Computed values

Calculations on the (11-20) surface of TiTaAlC [P-3m1] (4.6 Å film) with r²SCAN yield a surface formation energy of 2.7 J m-2.
Calculations on a (001) slab of ordered Ga₀.₂Al₀.₈ [C2/m, monoclinic] (film 18.2 angstroms in thickness) with MACE-MPA-0 (machine-learned potential) yield a surface formation energy of 1.0 J m-2.
With r²SCAN, we obtain for a (0001) slab of α-quartz germanium oxide (film 5.6 angstroms in thickness) (remark: doubtful: it includes the strain energy of another functional's geometry) a surface formation energy of 2.0 J m-2.
Calculations on a (110) slab of ordered Sn₀.₅Ge₀.₅Se [Cmc2₁, orthorhombic] (film 4.2 angstroms in thickness) with PBE yield a surface formation energy of 0.1 J m-2.